DFT results

Task: estimate the LAK on r²SCAN geometries result for an In atom (bonded to 6 O; 3.49 Å from the defect) at an O vacancy (charge 0; the missing O was bonded to 2 In and 2 Zn; nearest metals In at 1.5 Å, Zn at 1.9 Å, In at 2.6 Å, Zn at 3.0 Å and Zn at 3.0 Å) in In-Zn-O in the amorphous phase (In:Zn at. ratio 1:2) (remark: such values missed their lab check, which had only other elements; a learned potential made the glass; the sign means little, as η is near 1).
Answer: C_Q (e²qQ/h) of ¹¹⁵In 117 MHz

Q: What does transition-state theory on optB88-vdW//r²SCAN+rVV10 give for the reaction [C2F3O2]* + Ru(tmm)(CO)3 → [C2F3O2]Ru(tmm)(CO)2* + CO (Ru(tmm)(CO)3 = tricarbonyl(trimethylenemethane)ruthenium) at a full inhibitor layer of CF3COOH (bound by CF3COOH + OH* → C2O2F3* + H2O; 3.4 per nm²), less one molecule per cell, on a-SiO2 slab with 4.1 surface OH per nm² (at a gas pressure of 10 Pa, in a 1.45 nm² simulation cell) (remark: not checked against measurements; one patch of a glass that a learned potential made; the slab has a lower form; with estimated vibrations)?
A: The log10(k_des/s⁻¹) of the gaseous product at 250 °C is 12.7.

Task: estimate the ωB97M-V/SMD//B3LYP-D4 result for the cleavage of the Si–H bond in the Si(GeH3)(SiH3)(OH)–H cluster model of SiGe by HF2⁻ in aqueous solution (with 3 extra explicit water molecules and 1 M etchant, via an associative route) (remark: this method missed its lab check).
Answer: effective activation Gibbs energy at 25 °C (maximum rise above the lowest preceding minimum, reactants included) 51.9 kJ mol⁻¹, log10 of the pseudo-first-order Eyring rate constant per bond in s⁻¹ at 25 °C and 1 mol/L etchant 3.7 and log10 of the dilute-limit bimolecular TST rate constant per bond in M⁻¹ s⁻¹ at 25 °C 3.7

Q: What does PBE0-D3(BJ)//ωB97X-D3(BJ) give for dissociative electron attachment to gas-phase SiCl2(THF) yielding Cl and SiCl(THF)⁻ as a loosely bound ion–neutral complex (thf: tetrahydrofuran) (remark: not checked against measurements)?
A: The 0 K thermochemical threshold energy is 3.59 eV.

Q: What does HSE06 on r²SCAN geometries give for an O atom (bonded to 1 In, 1 Ga and 1 Zn at 1.80 to 2.10 Å) in InGaZnO4 quenched into the amorphous state at 3 K ps⁻¹ (defect-free, melt-quenched sample 7) (remark: such values missed their lab check; a learned potential made the glass)?
A: The ¹⁷O quadrupolar coupling constant C_Q is 5.80 MHz.

Q: What does one-shot HSE06 on r²SCAN+rVV10 orbitals and geometries give for a freestanding (-101)-oriented monoclinic Hf0.5Zr0.5O2 (P21/c) thin film with a thickness of 12 cation layers (alternately stacked hafnium and zirconium planes, uncoated) (remark: not checked against measurements; the k-mesh can miss a band edge)?
A: The two-surface average ionization energy (IE) is 7.63 eV, the mean of the top- and bottom-surface EAs is 2.10 eV and the computed bandgap energy (counting any surface states) is 5.5 eV.

Q: What does CCSD(T)//PBE0-D3(BJ) give for the gas-phase reaction GeF4(C2H4) → GeF4 + C2H4 (remark: not checked against measurements; a ligand is only loosely held)?
A: The bond dissociation enthalpy at 298 K is 7.5 kJ mol⁻¹.

Task: estimate the a mean-field microkinetic model on rev-vdW-DF2 (worse than guessing on published processes) result for Rh thermal ALD on Rh(111) with an (EtCp)Rh(cod)–O2–NH3 pulsing sequence (doses: 10 Pa for 2 s then 100 Pa for 10 s then 100 Pa for 10 s, with 5 s purges, cod: 1,5-cyclooctadiene) (remark: this model missed its lab check; depends on steps whose barriers are unknown; the model has no sink for the precursor's carbon, so any that stays limits growth; self-limited growth).
Answer: net number of Rh atoms deposited per unit area per cycle at 200 °C 1.4 atoms/nm², net number of Rh atoms deposited per unit area per cycle at 300 °C 1.3 atoms/nm² and net number of Rh atoms deposited per unit area per cycle at 400 °C 1.3 atoms/nm²

Q: What does r2SCAN give for an O atom (bonded to 3 In; to 3 In and 1 Zn without the defect; 3.37 Å from the defect) at an O vacancy holding one H (charge -1; as H on metal; the missing O was bonded to 1 In, 2 Ga and 1 Zn; nearest metals Ga at 1.3 Å, In at 1.7 Å, Zn at 2.7 Å, Ga at 3.1 Å and Zn at 3.3 Å) in amorphous mixed oxide of indium, gallium and zinc in the atomic proportions 2:1:3 (remark: such values missed their lab check; a learned potential made the glass; metals trap two of the electrons, and in HSE06 such forms are almost never as stable as charge +1)?
A: The ¹⁷O quadrupolar coupling constant C_Q is 3.33 MHz and the quadrupolar asymmetry is 0.11.

Q: What does optB88-vdW//rev-vdW-DF2 give for the reaction TaF5(g) + 4/3 (CH3)2NNH2(g) → TaN(s) + 5/3 HCN(g) + CH4(g) + 5 HF(g) (remark: this method missed its lab check, putting depositions too far uphill)?
A: The reaction energy (electronic) is 4.49 eV, the thermodynamic driving force as ΔG of reaction at 200 °C, each gas at 1 bar is 0.60 eV, the thermodynamic driving force as ΔG of reaction at 300 °C, each gas at 1 bar is -0.12 eV and the thermodynamic driving force as ΔG of reaction at 400 °C, each gas at 1 bar is -0.85 eV.

Q: What does RPBE-D3//r²SCAN+rVV10 give for AlMe2Cl adsorbed on bare Si0.5Ge0.5(100), with buckled dimers (p(2×2)) (not dissociated, surface concentration 0.82E14 cm-2) (remark: the same calculation in r2SCAN+rVV10 missed its lab check; one random arrangement of the alloy; counts from the monomer, though the vapour can be largely dimers; at best metastable, as a reacted form is lower in r2SCAN+rVV10)?
A: The adsorption energy (negative if bound) is -1.46 eV.

Task: estimate the scalar-relativistic r²SCAN result for a pair of neutral Ru and Tl atoms in vacuum (lowest-energy electronic solution found).
Answer: excitation energy from the lowest to the next electron configuration found at 0.4 Å 0.59 eV, excitation energy from the lowest to the next electron configuration found at 0.45 Å 0.22 eV, excitation energy from the lowest to the next electron configuration found at 1.1 Å 0.80 eV, excitation energy from the lowest to the next electron configuration found at 1.2 Å 0.80 eV, excitation energy from the lowest to the next electron configuration found at 1.6 Å 0.40 eV and excitation energy from the lowest to the next electron configuration found at 1.8 Å 0.17 eV